Calculated properties

Crystal & Space group & Functional & Remark & Result & measured \\
\hline
InAgAsO5 & I4/mmm & r²SCAN+rVV10 & the magnetic order is undecided & largest atomic moment 0.17 μB; magnetisation 0.12 T; size of the spin polarisation at Fermi level 81 %; lead of parallel spins over the best other order 1 meV per magnetic atom & - \\
GaSiAsO5 & P2_1/c & r²SCAN+rVV10 & - & energy of formation -2.14 eV/atom & - \\
RuCs2H8 & C2/c & DFT-r2SCAN & - & energy to give off H2 0.37 eV per molecule; mass that the first step gives off as H2 0.90 % & - \\
CuBaCl4 & Cmc2_1 & DFT-HSE06 & - & computed least direct gap 2.46 eV & - \\
GeV2S4 & Fd-3m & DFT-r2SCAN & - & volume 18.5 Å³/atom & - \\
BiSbSe4 & I4_1/acd & r²SCAN+rVV10 & - & volume 29.9 Å³/atom & - \\
wurtzite BeO & - & the RPA on formation and cohesion (on r²SCAN's orbitals) & - & formation energy by the RPA -3.07 eV per atom; cohesive energy by the RPA 5.90 eV per atom & formation enthalpy = -145.7 kcal/mol, or -3.159 eV/atom (bromellite), cohesive energy = 282.8 kcal/mol \\
Fe2SBr2 & P2_1/m & r²SCAN+rVV10 & - & computed least direct gap 0.64 eV & - \\
Rb5ZnGeBr3 & P-62m & DFT-r2SCAN & - & net moment 0.00 μB/atom & - \\
Sc4CS3 & I4/mmm & DFT-r2SCAN & - & energy of formation -1.79 eV/atom & - \\
Al3LaTe6 & Cc & r²SCAN+rVV10 & - & computed band gap 1.54 eV & - \\
Cs2SbICl5 & P4/mmm & HSEsol & - & energy of formation -1.41 eV/atom & - \\
Fe2O3 & P4_122 & r²SCAN+U & - & energy of formation -1.66 eV/atom & Fe2O3 (haematite, R-3c): formation enthalpy = -824.2 kJ/mol (298.15 K) \\
RuMn2O6 & P4_2/mnm & DFT-r2SCAN & - & shear modulus 119 GPa; Young's modulus 307 GPa & - \\
ScNbF7 & C2/m & r²SCAN+rVV10 & - & computed band gap 1.54 eV & - \\
half-Heusler IrHfAs & - & DFT-r2SCAN & - & net moment 0.00 μB/atom & - \\